Crystal  Case  Functional  Remark  Result
freestanding (110)-oriented tetragonal Hf0.5Zr0.5O2 (P42/nmc) thin film with a thickness of 6 cation layers  indexed on a 3.6 × 3.6 × 5.2 Å cell, Hf and Zr in alternate planes, bare  one-shot HSE06 on r²SCAN+rVV10 orbitals and geometries  not checked against measurements; it may have no barrier to the lower form; only metastable  surface formation energy (mean of both faces) 1.81 J/m²; E − E(bulk monoclinic P21/c) 620.5 meV per cation
p(2×1)-O/Mo(110) (0.5 ML, threefold hollow)  C atom (in CH3O; bonded to 3 H and O) of reacted SiMe3(OMe) (split into C3H9Si (on O) and CH3O (on Mo)), coverage 0.89 per nm²  r²SCAN+rVV10  other products may be lower  d(C–H) 1.09 Å; d(C–O) 1.44 Å; z coordinate relative to the highest non-hydrogen atom of the slab without adsorbate 1.7 Å